First-principles data

With PBEsol, we obtain for the Ti impurity in a Σ7 [-111](321) symmetric tilt boundary of FCC Ir (solute coverage of 1.21 nm⁻²) (remark: the same calculation in r2SCAN missed its lab check; the solute's site lies off the boundary plane) a solute segregation energy from its most stable site in bulk Ir to the most favourable segregation site (negative for exothermic segregation) of -0.04 eV.
Calculations on Si diffusing along the Ir(111)/TiN(111) CSL interface (Ti termination) (16:13 coincidence cell, rotation angle 13.9°, TiN strained by 0.8% and 0.8%) with RPBE (remark: the same calculation in r2SCAN missed its lab check; an idealized interface; metastable, as the host can rebuild around the defect) yield a segregation energy relative to the most stable site in bulk Ir (negative = favourable) of -0.09 eV.
With r2SCAN, we obtain for O migration along the coincidence-lattice interface of Ir(111) with Si-terminated 3C-SiC(111) (4:3 coincidence cell, rotation angle 30°, SiC strained by 1.9% and 1.9%) (remark: this method missed its lab check; an idealized interface) a segregation energy relative to the most stable site in bulk Ir (negative = favourable) of -2.44 eV.